Calculations on a H-phase Ti₂AlN(0001) contact to orthorhombic ruthenium diphosphide (001) with r²SCAN+rVV10 with HSE06 band edges (remark: this method failed a lab check: a barrier's change between two metals on one substrate) yield a barrier height Φ_Bn of 0.55 eV and a barrier height Φ_Bp of 0.50 eV. Calculations on Co in place of Ti at the interface of C49-TiSi2(131) on Si(111) (1.3×10¹⁴ per cm²) with HSE06 (remark: another sort of site lies lower; a nearly equal site gives another shift; an idealized interface; the same calculation in r2SCAN failed its lab check) yield a Schottky barrier height for electrons, φ_Bn of 0.74 eV and a φ_B,p of 0.41 eV. Calculations on Ir on CdSe(0001) with r²SCAN with HSE06 band edges (remark: this method failed a lab check: a barrier's change between two contacts on one III–V crystal; this method failed a lab check: a barrier's change between two nitrides or other such compounds on Si or Ge) yield a barrier height Φ_Bn of 0.11 eV and a barrier height Φ_Bp of 1.30 eV. Calculations on amorphous alumina/Ga₂AsP with r²SCAN with hybrid band edges (remark: a learned potential made the glass; this method failed its lab check) yield a conduction band discontinuity (Al₂O₃ relative to Ga₂AsP) of 2.061 eV and a valence band discontinuity (hole barrier) of 3.374 eV. Calculations on rhenium monosilicide on top of silicon(100), with segregated C with r²SCAN with HSE06 band edges (remark: this method failed its lab check) yield a barrier height Φ_Bn of 0.69 eV and a barrier height Φ_Bp of 0.42 eV. With r²SCAN+rVV10 with HSE06 band edges, we obtain for a cubic LaRu₂(110) contact to α-Li₃N(10-10) (remark: this method failed a lab check: a barrier's change between two metals on one substrate) a barrier height Φ_Bn of 0.00 eV and a barrier height Φ_Bp of 2.01 eV. Calculations on a body-centered cubic sodium(100) contact to rhombohedral copper gallium oxide (01-12) with r²SCAN+rVV10 with HSE06 band edges (remark: this method failed a lab check: a barrier's change between two metals on one substrate) yield a barrier height Φ_Bn of 0.22 eV and a barrier height Φ_Bp of 2.22 eV. With r²SCAN with HSE06 band edges, we obtain for PdSn on top of InGaAs₂(001) (remark: this method failed its lab check) a barrier height Φ_Bn of 0.05 eV and a barrier height Φ_Bp of 0.47 eV. With r²SCAN+rVV10 with HSE06 band edges, we obtain for scandium trialuminide (111)/rock salt-type magnesium oxide (001) a barrier height Φ_Bn of 2.98 eV. Calculations on tungsten carbide on top of H-terminated diamond(110) with r²SCAN with HSE06 band edges (remark: this method failed its lab check) yield a barrier height Φ_Bn of 4.85 eV and a barrier height Φ_Bp of 0.45 eV. With r²SCAN with HSE06 band edges, we obtain for potassium on top of aluminum antimonide (110) (remark: this method failed a lab check: a barrier's change between two contacts on one III–V crystal; this method failed a lab check: a barrier's change between two nitrides or other such compounds on Si or Ge) a barrier height Φ_Bn of 0.71 eV and a barrier height Φ_Bp of 0.86 eV. With r²SCAN+rVV10 with HSE06 band edges, we obtain for titanium aluminide (101)/hafnium oxide (001) (baddeleyite type) a barrier height Φ_Bn of 1.28 eV. With r²SCAN with HSE06 band edges, we obtain for Ti₃Ga on top of silicon(110) (remark: this method failed its lab check) a barrier height Φ_Bn of 0.26 eV and a barrier height Φ_Bp of 0.85 eV. Calculations on scandium trialuminide (111)/silicon carbide (10−10) (4H type) with r²SCAN+rVV10 with HSE06 band edges yield a barrier height Φ_Bn of 1.51 eV. With r²SCAN+rVV10 with HSE06 band edges, we obtain for cobalt(0001)/andalusite-type Al₂SiO₅(001) a barrier height Φ_Bn of 3.64 eV. With r²SCAN+rVV10 with HSE06 band edges, we obtain for tungsten(110)/lithium niobate-type lithium niobate (11−20) a barrier height Φ_Bn of 0.88 eV.